| Crystal | Symmetry | System | Functional | Remark | Result |
|---|---|---|---|---|---|
| Ba3Bi2 | Pnma | - | r2SCAN+rVV10 | - | modulus of rigidity 13 GPa; Young's modulus E 34 GPa |
| Nb6BiSb | Fmmm | (511) surface | r²SCAN | - | surface energy 1.38 J/m² |
| CsRbCu4F12 | Pmn21 | (101) surface | r2SCAN+rVV10 | may be polar | surface energy 0.53 J/m² |
| Mo4Tc6O27 | P-3m1 | - | r2SCAN+U | - | total magnetic moment per atom 0.07 μB/atom |
| RuIr2O7 | P21212 | - | r2SCAN+rVV10 | - | atomic volume 10.4 Å³ per atom |
| La2FeS4 | P21/c | - | r2SCAN+rVV10 | - | total magnetic moment per atom 0.00 μB/atom |
| PtGaTaTe5 | C2/m | - | r2SCAN+rVV10 | - | mass per unit volume 8.16 g/cc; energy relative to competing phases 50 meV per atom; crystal binding energy relative to isolated atoms 4.13 eV/atom; D(E_F) 0.23 per eV per atom |
| ZrB3 | P63/mmc | - | r²SCAN | - | mass per unit volume 4.63 g/cc; energy relative to competing phases 401 meV per atom; crystal binding energy relative to isolated atoms 6.46 eV/atom; D(E_F) 0.36 per eV per atom |